PdPtTe₃ (0001) [R3̄m, #166]; r2SCAN+rVV10; surface energy: 0.33 J/m²
Ta₄GaSi (102) [P4/mcc, #124]; r2SCAN; surface energy: 2.78 J/m²
HgAsP [R3m], (11-20) surface; r2SCAN+rVV10 (remark: perhaps lowered by a distortion); surface energy: 0.67 J/m²
V₆IrSi (321) [F4₁32, #210]; r2SCAN; surface energy: 3.11 J/m²
AuTi₅N₄ (101̄8) [P6₃/mmc, #194]; r2SCAN; surface energy: 2.10 J/m²
Cu₅Si₂ (151) [Cmcm, #63]; r2SCAN; surface energy: 1.06 J/m²
PrRh₂Si₂ (105) [I4/mmm, #139]; r2SCAN; surface energy: 1.61 J/m²
In₃₁NbTe₁₆Se₃₂ (111̄) [Cm, #8]; r2SCAN+rVV10; surface energy: 0.43 J/m²